## C2 Nb3 P2 Zr1 [P3m1]
PBEsol results
ΔHf: -0.99 eV atom⁻¹